clean ruthenium (0001) surface, HfCl4 adsorbed on a full inhibitor layer of C6H6 (bound by C6H6 → C6H6*; 2.5 per nm²), less one molecule per cell,, 1.57 nm² surface unit cell, gas-phase pressure of 10 Pa / transition-state theory on optB88-vdW//r²SCAN+rVV10 (remark: not checked against measurements; the inhibitors move aside, over an unknown barrier; with estimated vibrations) / log10 of the equilibrium fractional coverage by the intact molecule, ignoring reactions (250 °C): 0.0
ordered Hf0.5Zr0.5O2 (Pc), missing Zr atom, polar orthorhombic phase, Hf and Zr in alternate (001) planes, charge -1, spin 1/2, about C1 symmetry, nucleus: Hf with 7 O at 2.05 to 2.32 Å, 4.18 Å from the atom with the most spin / HSE06 (remark: the state is in doubt; the isotropic part lacks core polarization) / isotropic ¹⁷⁷Hf hyperfine coupling a: 1.05 MHz / axial ¹⁷⁷Hf hyperfine coupling b (A∥ = a + 2b): 0.17 MHz